Computed values

Compound & System & Theory & Remark & Result \\
\hline
monoclinic Ga$_2$O$_3$ & N interstitial defect, M$_{tot}$ = 1 μ_B at q = +2, M$_{tot}$ = 2 μ_B at q = +1, metastable state at q = +2 & HSE06 & such values missed their lab check & Franck–Condon shift d$_{FC}$ in charge state +2, from the geometry of charge state +1 1.64 eV; Huang–Rhys S of the final charge state +2 after a vertical transition at the geometry of charge state +1 61; effective phonon energy at charge +2, +2/+1 configuration coordinate 24 meV; Franck–Condon shift d$_{FC}$ in charge state +1, from the geometry of charge state +2 1.67 eV; Huang–Rhys S of the final charge state +1 after a vertical transition at the geometry of charge state +2 60; effective phonon energy at charge +1, +2/+1 configuration coordinate 24 meV \\
c-Si & B at a substitutional site next to In at a substitutional site, total spin moment of 0 μB in the 0 charge state and 1 μB in the -1 charge state & DD-r2SCAN & the spin is unsure; such values missed their lab check & Franck–Condon shift d$_{FC}$ in charge state 0, from the geometry of charge state -1 0.07 eV; Huang–Rhys S of the final charge state 0 after a vertical transition at the geometry of charge state -1 4.3; effective phonon energy at charge 0, 0/-1 configuration coordinate 17 meV; Franck–Condon shift d$_{FC}$ in charge state -1, from the geometry of charge state 0 0.12 eV; Huang–Rhys S of the final charge state -1 after a vertical transition at the geometry of charge state 0 5.0; effective phonon energy at charge -1, 0/-1 configuration coordinate 23 meV \\